Calculated properties

| crystal | system | theory | widest angle at chromium between Cr–C and Cr–N bonds [°] |
|---|---|---|---|
| gaseous Cr(CO)5(N2)⁺ | doublet, cation of: pentacarbonyl(dinitrogen)chromium | ωB97X-D3(BJ) | 180 |